the gas-phase dissociation MoCpH(CO)3 → MoCp(CO)3 + H by B2GP-PLYP-D3(BJ)//ωB97X-D3(BJ) (remark: not checked against measurements) => bond dissociation energy at 0 K 2.81 eV